* cubic NbC (Fm-3m, No. 225), vacancy-assisted Pt migration, substituting for C, as a complex with a vacant C site: r2SCAN meta-GGA QTAIM (Bader) net atomic charge of Pt at the saddle point -1.09 e, m_Pt at the TS 0 Bohr magnetons, V_rel (saddle point) 19.5 Å³, minimum Pt-C distance at the transition state 2.06 Å, minimum Pt-Nb distance at the transition state 2.47 Å
* hexagonal TaB2 (P6/mmm, No. 191), carbon trapped by the boron vacancy, 3-fold B-coordinated C, relative to the defect-free host, chemical potentials of diamond and pure B: RPBE on rescaled r2SCAN geometries (remark: not checked against measurements; the real crystal is probably full of vacancies, unlike this ideal one) E_sol (no ZPE) 2.68 eV